DFT results

* rhombohedral Cd$_4$SnSe$_2$Te$_3$ in R3m, rhombohedral: BEEF-vdW (remark: doubtful: it includes the strain energy of another functional's geometry) formation energy -0.35 eV/atom
* tetragonal LiHg$_2$GaTe$_4$ in I-42m, tetragonal: PBEsol+D3(BJ) (remark: doubtful: it includes the strain energy of another functional's geometry) formation energy -0.29 eV/atom
* TiZnAl in P63/mmc: DFT-PBEsol formation energy -0.33 eV/atom
* orthorhombic SrCa$_3$Co$_2$Ag$_2$N$_2$ in Fmmm, orthorhombic: OFR2 (remark: doubtful: it includes the strain energy of another functional's geometry) formation energy -0.51 eV/atom
* TaAg2Al2Ge in I4/mmm: DFT-HSE06 formation energy -0.01 eV/atom
* monoclinic CaTl$_2$I$_4$ in C2/m, monoclinic: WC (remark: doubtful: it includes the strain energy of another functional's geometry) formation energy -1.19 eV/atom
* Ba3ScAlO6 in Cmmm: vdW-DF2 (remark: doubtful: it includes the strain energy of another functional's geometry) formation energy -3.28 eV/atom
* monoclinic Y$_6$Te$_2$S in C2/m, monoclinic: MS0 (remark: doubtful: it includes the strain energy of another functional's geometry) formation energy -1.04 eV/atom
* orthorhombic YZrNO$_2$ in I2$_1$2$_1$2$_1$, orthorhombic: SevenNet-0 (machine-learned potential) formation energy -2.72 eV/atom
* RbAg2AuS2 in C2/m, C2/m order with 33% unlike pairs: r2SCAN+D4 (remark: doubtful: it includes the strain energy of another functional's geometry) formation energy -0.50 eV/atom
* RhTeBr in C2/m: TPSS (remark: doubtful: it includes the strain energy of another functional's geometry) formation energy -0.42 eV/atom
* PbCd2SnSe4 in C2: DFT-r2SCAN formation energy -0.58 eV/atom